Simulation summary

[DFT (r2SCAN)] eta-Mn3N2: elongation of the Wulff shape = 1.21, Wulff shape flatness = 1, Wulff-shape surface energy Σγ_hkl A_hkl/ΣA_hkl = 1.067 J/m^2
[DFT (r2SCAN)] TiNb3O6 (space group R-3): elongation of the Wulff shape = 1.483, Wulff shape flatness = 1, percentage area of the main crystallographic form in the equilibrium habit = 99 %, Wulff-shape surface energy Σγ_hkl A_hkl/ΣA_hkl = 0.92 J/m^2, formation energy ΔEf for a 5 nm crystallite = -2.674 eV/atom
[DFT (r2SCAN)] NdRh2Ge2 (space group I4/mmm): elongation of the Wulff shape = 1, Wulff shape flatness = 1.36, percentage area of the main crystallographic form in the equilibrium habit = 41.6 %, Wulff-shape surface energy Σγ_hkl A_hkl/ΣA_hkl = 1.41 J/m^2, formation energy ΔEf for a 5 nm crystallite = -0.765 eV/atom, Wadell sphericity of the Wulff polyhedron = 0.94
[DFT (r2SCAN)] MgTa2N3 (space group P6_3/mcm): elongation of the Wulff shape = 1.18, Wulff shape flatness = 1, percentage area of the main crystallographic form in the equilibrium habit = 36 %, Wulff-shape surface energy Σγ_hkl A_hkl/ΣA_hkl = 2.534 J/m^2, formation energy ΔEf for a 5 nm crystallite = -1.202 eV/atom, Wadell sphericity of the Wulff polyhedron = 0.96
[r2SCAN+rVV10] Pr4SbSe3 (space group Cmmm): elongation of the Wulff shape = 1, Wulff shape flatness = 1.003, Wulff-shape surface energy Σγ_hkl A_hkl/ΣA_hkl = 0.68 J/m^2, formation energy ΔEf for a 5 nm crystallite = -1.783 eV/atom, Wadell sphericity of the Wulff polyhedron = 0.81
[DFT (r2SCAN)] KGaTe2 (space group I-42d): elongation of the Wulff shape = 1.12, Wulff shape flatness = 1, percentage area of the main crystallographic form in the equilibrium habit = 46.3 %, Wulff-shape surface energy Σγ_hkl A_hkl/ΣA_hkl = 0.24 J/m^2, Wadell sphericity of the Wulff polyhedron = 0.92
[r2SCAN+rVV10] KRuP (space group P4/nmm): elongation of the Wulff shape = 1, Wulff shape flatness = 7.9, percentage area of the main crystallographic form in the equilibrium habit = 77 %, Wulff-shape surface energy Σγ_hkl A_hkl/ΣA_hkl = 0.30 J/m^2, formation energy ΔEf for a 5 nm crystallite = -0.518 eV/atom, Wadell sphericity of the Wulff polyhedron = 0.51
[DFT (r2SCAN)] TaMnAl (space group Imma): elongation of the Wulff shape = 1, Wulff shape flatness = 1.01, percentage area of the main crystallographic form in the equilibrium habit = 23 %, Wulff-shape surface energy Σγ_hkl A_hkl/ΣA_hkl = 2.384 J/m^2, formation energy ΔEf for a 5 nm crystallite = -0.037 eV/atom, Wadell sphericity of the Wulff polyhedron = 0.97
[DFT (r2SCAN)] NaInSi2O6 pyroxene: elongation of the Wulff shape = 1.25, Wulff shape flatness = 1.04, percentage area of the main crystallographic form in the equilibrium habit = 45 %, Wulff-shape surface energy Σγ_hkl A_hkl/ΣA_hkl = 1.004 J/m^2, formation energy ΔEf for a 5 nm crystallite = -2.538 eV/atom, Wadell sphericity of the Wulff polyhedron = 0.87
[r2SCAN+rVV10] HfZr2N (space group Cmc2_1): elongation of the Wulff shape = 1.02, Wulff shape flatness = 1.105, percentage area of the main crystallographic form in the equilibrium habit = 34 %, Wulff-shape surface energy Σγ_hkl A_hkl/ΣA_hkl = 2.27 J/m^2, formation energy ΔEf for a 5 nm crystallite = -0.749 eV/atom, Wadell sphericity of the Wulff polyhedron = 0.95
[DFT (r2SCAN)] YZrNi2 (space group P2_1/m): elongation of the Wulff shape = 1.17, Wulff shape flatness = 1.03, percentage area of the main crystallographic form in the equilibrium habit = 21 %, Wulff-shape surface energy Σγ_hkl A_hkl/ΣA_hkl = 1.481 J/m^2, formation energy ΔEf for a 5 nm crystallite = -0.190 eV/atom, Wadell sphericity of the Wulff polyhedron = 0.93
[DFT (r2SCAN)] Sc2N (space group R-3m): elongation of the Wulff shape = 1, Wulff shape flatness = 1.11, Wulff-shape surface energy Σγ_hkl A_hkl/ΣA_hkl = 1.364 J/m^2, formation energy ΔEf for a 5 nm crystallite = -1.229 eV/atom
[DFT (r2SCAN)] rutile TaO2 (space group P42/mnm): elongation of the Wulff shape = 1, Wulff shape flatness = 1.13, percentage area of the main crystallographic form in the equilibrium habit = 20 %, Wulff-shape surface energy Σγ_hkl A_hkl/ΣA_hkl = 1.30 J/m^2, formation energy ΔEf for a 5 nm crystallite = -2.689 eV/atom, Wadell sphericity of the Wulff polyhedron = 0.97
[DFT (r2SCAN)] Tl2BaO2 (space group R-3m): elongation of the Wulff shape = 1, Wulff shape flatness = 3.4, percentage area of the main crystallographic form in the equilibrium habit = 58 %, Wulff-shape surface energy Σγ_hkl A_hkl/ΣA_hkl = 0.15 J/m^2, formation energy ΔEf for a 5 nm crystallite = -1.477 eV/atom
[DFT (r2SCAN)] ScHf6N (space group C2/c): elongation of the Wulff shape = 1.02, Wulff shape flatness = 1.03, percentage area of the main crystallographic form in the equilibrium habit = 17 %, Wulff-shape surface energy Σγ_hkl A_hkl/ΣA_hkl = 2.01 J/m^2, formation energy ΔEf for a 5 nm crystallite = -0.199 eV/atom, Wadell sphericity of the Wulff polyhedron = 0.96
[r2SCAN+rVV10] Zr5Sb3 (space group P6_3/mcm): elongation of the Wulff shape = 1, Wulff shape flatness = 1.113, percentage area of the main crystallographic form in the equilibrium habit = 28 %, Wulff-shape surface energy Σγ_hkl A_hkl/ΣA_hkl = 1.45 J/m^2, formation energy ΔEf for a 5 nm crystallite = -0.544 eV/atom, Wadell sphericity of the Wulff polyhedron = 0.97